distorted form of the adsorbate-free c-TaN(100) surface, surface Ta atom (bonded to 5 N, and to N of the adsorbate; 0.6 Å below the adsorbate-free surface's top heavy atom) beside intact adsorbed NH3, surface coverage 0.65 nm⁻² | r²SCAN ΔSCF on r²SCAN+rVV10 geometries (remark: its lab check passed, but had no case like this; the thin slab distorts; the surface is metastable, as it has a lower form; the slab is probably too thin, so it may be 0.4 eV off; its calibration, in a metal, may not carry over) | core-level Ta 4f7/2 binding energy (from the Fermi level, calibrated to one measured line) 23.89 eV
clean (110) surface of tantalum, surface Ta atom (bonded to 10 Ta, and to B of the adsorbate; level with the adsorbate-free surface's top heavy atom) beside the adsorbed product of the step BH3 → BH2* + H*, surface coverage 0.81 nm⁻² | r²SCAN ΔSCF on r²SCAN+rVV10 geometries (remark: its lab check passed, but had no case like this; the product may have lower forms) | core-level Ta 4f7/2 binding energy (from the Fermi level, calibrated to one measured line) 22.04 eV | core-level Ta 4f7/2 binding-energy shift (relative to the substrate's own line) 0.47 eV | initial-state part of the Ta 4f7/2 shift (relative to the substrate's own line) 0.61 eV | final-state (screening) part of the Ta 4f7/2 shift (relative to the substrate's own line) -0.14 eV